formula	symmetry	functional	result
Pt2LaBa	R-3m, No. 166	DFT (r2SCAN)	Vzz(Pt) 0.17 ×10²¹ V/m²; asymmetry parameter of the electric field gradient at Pt 0.00
PtIr3Sc4	R-3m, No. 166	DFT (r2SCAN)	Vzz(Pt) -0.65 ×10²¹ V/m²; asymmetry parameter of the electric field gradient at Pt 0.00
La3Y2Ir2	C2/m	DFT (r2SCAN)	Vzz(Ir) 14.4 ×10²¹ V/m²; asymmetry parameter of the electric field gradient at Ir 0.48; absolute value of the nuclear quadrupole coupling constant of iridium 285 MHz; highest nuclear quadrupole resonance frequency of iridium 148 MHz
ZnAuZr4	P4/mmm, No. 123	DFT (r2SCAN)	Vzz(Au) -21.2 ×10²¹ V/m²; asymmetry parameter of the electric field gradient at Au 0.00; absolute value of the nuclear quadrupole coupling constant of gold 280 MHz; highest nuclear quadrupole resonance frequency of gold 140 MHz
Pt6MnSb	P4/mmm, No. 123	DFT (r2SCAN)	Vzz(Mn) 0.16 ×10²¹ V/m²
Au2Pd2Mo	P-3m1, No. 164	DFT (r2SCAN)	Vzz(Mo) 0.59 ×10²¹ V/m²; absolute value of the nuclear quadrupole coupling constant of molybdenum 0.314 MHz; highest nuclear quadrupole resonance frequency of molybdenum 0.094 MHz
AlGaPt4Sc2	P4/mmm, No. 123	DFT (r2SCAN)	Vzz(Pt) -0.77 ×10²¹ V/m²; asymmetry parameter of the electric field gradient at Pt 0.23
ZnPt2W	P4/mmm, No. 123	DFT (r2SCAN)	Vzz(W) 2.53 ×10²¹ V/m²; Vzz(Pt) 4.51 ×10²¹ V/m²; asymmetry parameter of the electric field gradient at Pt 0.00